First-principles data

[r2SCAN] CuYMgAs2 (space group P3m1) (remark: doubtful): elastic modulus C33 = 95.94 GPa, VRH Poisson's ratio = 0.241, longitudinal wave velocity of the polycrystalline aggregate = 4.971 km/s
[PBEsol] MgCd3Se2S2 (space group R3m), SL with (m, n) = (2, 2): elastic modulus C33 = 86.18 GPa, elastic modulus C44 = 13.85 GPa, highest zone-center phonon frequency of the computed cell = 356.7 cm⁻¹, VRH Poisson's ratio = 0.367, longitudinal wave velocity of the polycrystalline aggregate = 4.059 km/s, transverse sound velocity v_t of the polycrystalline aggregate = 1.861 km/s
[r²SCAN+D3(BJ)] NbSe2H (space group R3m): elastic modulus C33 = 47.65 GPa, elastic modulus C44 = 13.87 GPa, VRH Poisson's ratio = 0.236
[PBEsol] MgSr3Se4 (space group P4/mmm): elastic modulus C33 = 110.1 GPa, elastic modulus C44 = 22.30 GPa, highest zone-center phonon frequency of the computed cell = 217.4 cm⁻¹, VRH Poisson's ratio = 0.241, longitudinal wave velocity of the polycrystalline aggregate = 4.409 km/s, transverse sound velocity v_t of the polycrystalline aggregate = 2.576 km/s
[HSE06+D3(BJ)] TaNbS4 (space group P-3m1), 1 + 1 superlattice: elastic modulus C33 = 78.18 GPa, elastic modulus C44 = 29.47 GPa, VRH Poisson's ratio = 0.176
[PBEsol] ZrHfB4 (space group P6/mmm), SL with (m, n) = (2, 2): elastic modulus C33 = 461.0 GPa, elastic modulus C44 = 270.7 GPa, VRH Poisson's ratio = 0.133, longitudinal wave velocity of the polycrystalline aggregate = 8.204 km/s, transverse sound velocity v_t of the polycrystalline aggregate = 5.340 km/s, θ_D^el = 811.7 K
[PBEsol] Ni2TeS6 (space group P-31m): elastic modulus C33 = 49.42 GPa, elastic modulus C44 = 25.57 GPa, highest zone-center phonon frequency of the computed cell = 307.2 cm⁻¹, VRH Poisson's ratio = 0.304, longitudinal wave velocity of the polycrystalline aggregate = 4.546 km/s, transverse sound velocity v_t of the polycrystalline aggregate = 2.411 km/s
[PBEsol] SnPdCu (space group I4/mmm): elastic modulus C33 = 177.1 GPa, elastic modulus C44 = 44.14 GPa, highest zone-center phonon frequency of the computed cell = 209.4 cm⁻¹, VRH Poisson's ratio = 0.370, longitudinal wave velocity of the polycrystalline aggregate = 4.335 km/s, transverse sound velocity v_t of the polycrystalline aggregate = 1.971 km/s